DFT results

otherwise H-terminated Si(001)-(2×1), reaction GeCl4(g) → GeCl3* + Cl* (dissociative adsorption) at the two atoms of one dimer (bare Si and bare Si), 2.36 nm² simulation cell by rev-vdW-DF2//r2SCAN+rVV10 (remark: not checked against measurements) -> adsorption energy before reaction (negative if bound) -0.41 eV, reaction energy (from the separated reactants to the product) -3.15 eV
(101) surface of α-cristobalite SiO$_{2}$ with 4.9 F/nm², etch step (*O)SiF3 + H(g) → *O• + SiHF3(g) (H• breaking the last Si-O back bond, from the Si side; once the site has reacted with 2 HF), in-plane supercell area: 1.63 nm2 by RPBE//r2SCAN+rVV10 (remark: not checked against measurements) -> adsorption energy before reaction (negative if bound) 0.03 eV, reaction energy (from the separated reactants to the separated products) 1.11 eV, reaction energy (from the separated reactants to the adsorbed products, before desorption) 1.21 eV, desorption energy of the gaseous product -0.10 eV